Simulation summary

Q: What does rev-vdW-DF2 give for NbWMo2Se8 in Pmm2 (remark: without LO-TO splitting)?
A: The top optical phonon is 322 cm⁻¹.